DFT results

Task: estimate the RPBE result for the CsCl-type RuAl Σ3 (112)[1-10] symmetric tilt boundary with Mo replacing Al (boundary loaded with 1.15 solute atoms per nm²) (remark: not checked against measurements).
Answer: segregation energy at the most favourable site relative to the corresponding bulk RuAl site, negative if bound -0.47 eV

Q: What does transition-state theory on rev-vdW-DF2//r²SCAN+rVV10 give for the reaction [C4H9O3P]H* + Hf(NMe2)4 → [C4H9O3P]Hf(NMe2)3* + HNMe2 (Hf(NMe2)4 = tetrakis(dimethylamido)hafnium) at a full inhibitor layer of butylphosphonic acid (bound by BuPO3H2 → PC4H10O3* + H*; 3.8 per nm²), less one molecule per cell, on bare C54-TiSi2(001) (1.57 nm² cell, gas at 10 Pa) (remark: not checked against measurements; a chelated product may be lower; from a constrained structure, not a true saddle; the slab has a lower form; the true top may be higher; with estimated vibrations)?
A: The log10 of net reaction events per site per second at 150 °C, disregarding competing reactions is -4.4, the log10 of net reaction events per site per second at 250 °C, disregarding competing reactions is -4.9 and the log10 of net reaction events per site per second at 350 °C, disregarding competing reactions is -5.2.

Q: What does DD-r²SCAN give for the point defect Se_C in 4H-SiC (at the h site of C, total magnetic moment 1 μ_B for q = +1 and 0 μ_B for q = 0) (remark: such values missed their lab check)?
A: The E_em for electron capture at q = +1 (vertical, if radiative) is 0.18 eV, the vertical absorption energy for exciting an electron from the defect at charge 0 to the conduction band is 1.16 eV, the vertical photoluminescence energy for hole capture at charge 0 is 2.34 eV and the Franck-Condon photoionization energy for hole release from charge +1 is 3.32 eV.

Task: estimate the DFT-HSE06 result for a Ga atom (bonded to 1 N at 1.89 Å and 4 O at 1.91 to 2.15 Å; bonded to the added N; 1.0 Å into the amorphous InGaZnO4 from the interface) at an O vacancy with added N (charge -1; 0.1 Å into the amorphous InGaZnO4 from the interface) in a stack of amorphous Al2O3 on amorphous InGaZnO4 (remark: one small model of the interface; includes a wider rearrangement of the stack).
Answer: ground-state IAO charge of Ga 0.99 e

Q: What does r²SCAN-D4//ωB97X-D3(BJ) give for the gas-phase dissociative electron attachment e⁻ + SiMe3(CF3) → SiMe3 + CF3⁻ (remark: not checked against measurements)?
A: The thermodynamic threshold energy at 0 K is 2.19 eV.

Q: What does harmonic transition-state theory on r²SCAN+rVV10//rev-vdW-DF2 give for WOI* → WI* + O* on W(110) (remark: the same calculation in rev-vdW-DF2 missed its lab check on barriers; a pose with a barely broken bond is lower; a lower minimum than the products' lies just after the saddle)?
A: The log10 of the reverse rate constant in s⁻¹ at 300 °C, per site at unit coverages is 7.1.

Task: estimate the DFT-r2SCAN result for Hf-substituted β-Ga2O3 (C2/m, Hf on Ga sites, Hf/(Hf+Ga) = 8.33 at.%, 3.2×10²¹ cm⁻³) (periodic supercell, dopant charge state q = 0, site next to 6 O, undoped r2SCAN cell parameters, SOC not included) (remark: not checked against measurements).
Answer: impurity potential seen by electrons 1.74 eV from E_C at a crystal momentum transfer of 0.87 Å⁻¹ (rms matrix element × V_cell) 17 eV Å³

Task: estimate the DFT-r2SCAN result for a Hf atom (bonded to 7 O at 2.05 to 2.35 Å; 3.1 Å into the amorphous HfO2 from the electrode's outer plane) in a stack of amorphous HfO2 film with W(110) top and bottom electrodes and 6.2 × 10¹⁴ cm⁻² of extra oxygen (remark: one small model of the interface; the stack has a lower, rebuilt form).
Answer: q_Bader(Hf) in the ground state 2.69 e and electron gain on the core-hole atom in bands within about 1 eV of the Fermi level 0.39

Q: What does r²SCAN-D4//ωB97X-D3(BJ) give for gaseous VO(OiPr) (name: isopropoxooxovanadium) (remark: not checked against measurements)?
A: The ionisation energy (vertical) is 7.82 eV, the adiabatic ionisation energy is 7.11 eV, the vertical electron affinity (VEA) is 1.32 eV, the EA (adiabatic) is 1.52 eV and the VDE (anion) is 1.48 eV.

Task: estimate the ωB97M-V//r²SCAN+rVV10 result for the reaction Si-H* + HfCp2Me2 → Si-Hf(C5H5)2Me* + CH4 (HfCp2Me2 = bis(cyclopentadienyl)dimethylhafnium) on Si(100)-(2×1):H with one H per dimer atom (supercell area of 1.18 nm²) (remark: not checked against measurements).
Answer: energy of the adsorbed products relative to the separated reactants -1.34 eV, E(separated products) − E(separated reactants) -1.13 eV and gaseous product desorption energy 0.21 eV

Q: What does DFT-r2SCAN give for the C_Al-C_Al complex in corundum (Al2O3) (charge -4, C1 symmetry, local vibrational mode: the 2nd highest of 5, shared by the defect's C and C)?
A: The fraction of the mode's kinetic energy on the other of the two defect C atoms is 0.49, the fraction of the mode's kinetic energy on one O atom 1.31 Å from the defect C atom is 0.33, the KE(C)/KE(mode) for one of the defect's two C atoms is 0.15 and the vibration angle from the c-axis for the other defect C atom is 50 degrees.

Task: estimate the rev-vdW-DF2 result for the reaction cyclo[CCH(O)CH2CH2CHCHCH2CH2]* + O* → cyclo[CCH(O)CH2CH2CCHCH2CH2]* + OH* on Ir(111) (remark: not checked against measurements).
Answer: ΔE_r (each adsorbed species calculated separately) -0.28 eV